Computed values

Within AM05, the In₂NTi₂(112̄0) surface in R3̄m, rhombohedral (t_film = 9.4 Å) is found to have a theoretical VBM–CBM gap of 0.00 eV.
SrCoRuGe2 in I-4m2 was studied in PET-OMat-S (machine-learned potential), where its elastic stiffness constant C44 equals 54.46 GPa, its ν (Hill average) equals 0.231, its polycrystalline longitudinal elastic wave velocity vl equals 4.482 km s⁻¹, its transverse acoustic velocity vT in polycrystalline form equals 2.651 km s⁻¹ and its Debye temperature from elastic constants equals 328.4 K.